Within r2SCAN+U, MgMn4Ta4Nb4O24 (P2) is found to have a hole mass (along a) of 1.6 m_e. intermetallic Ru2RhAl3 (Cmmm) was studied in r²SCAN, where its interband ε2 (3 eV) equals 11 and its interband ε2 (5 eV) equals 5.5. Within r2SCAN+rVV10, MgAs2Te4 (R-3m) is found to have an electrons per atom (filled shells, Te 5p) of 4.4 and a band centre from the valence band top (filled shells, Te 5p) of -2.52 eV. Within r²SCAN, intermetallic VPd2Au (P4/mmm) is found to have a states at Fermi level with spin-orbit coupling of 0.83 per eV per atom. CsPuHBr6 (P1) was studied in r2SCAN+rVV10, where its distance to the next valence band of its spin equals 0.03 eV. Within r²SCAN, intermetallic Pt5Ag (Cmmm) is found to have a bulk modulus of 237 GPa. Sr3Zn4Ga2 (C2/m) was studied in r²SCAN, where its plasma frequency equals 3.48 eV, its rms Fermi velocity equals 4.84 ×10⁵ m/s, its resistivity times mean free path equals 21.5 ×10⁻¹⁶ Ω m², its lowest plasma frequency equals 2.60 eV, its highest plasma frequency equals 4.27 eV and its resistivity times mean free path along best axis equals 15.9 ×10⁻¹⁶ Ω m². triclinic K2Mo4O13 was studied in r²SCAN, where its elastic constant (C11) equals 39.9 GPa, its elastic constant (C12) equals 21.7 GPa, its elastic constant (C13) equals 15.0 GPa, its elastic constant (C22) equals 67.0 GPa, its elastic constant (C23) equals 24.7 GPa and its elastic constant (C33) equals 57.5 GPa. Within r²SCAN, TbTiSi (terbium titanium silicide) (P4/nmm) is found to have a unscreened plasma energy of free electrons of 2.42 eV, a least unscreened plasma energy over polarisations of 0.41 eV, a lowest plasmon of 15.42 eV, a sunlight absorbed by an opaque piece of 52 %, a daylight through a 10 nm film of 24 % and a width of hyperbolic range of 0.00 eV. Within r²SCAN, Tl2UTe2O8 (P-1) is found to have a hole mass (at 4° from [1−1−1]) of 2.4 m_e, a hole mass (at 14° from [01−1]) of 2.7 m_e and a hole mass (at 22° from the normal to the bc plane) of 8.8 m_e. Within r²SCAN, La4Co2In5 (P2/m) is found to have a resistivity times mean free path along worst axis of 30.0 ×10⁻¹⁶ Ω m² and a spin polarisation of current of 19 %. Au2PtIn (I-4m2) was studied in r²SCAN, where its mean Bader basin volume (Au) equals 18.4 Å³, its mean Bader basin volume (Pt) equals 19.0 Å³ and its mean Bader basin volume (In) equals 14.3 Å³.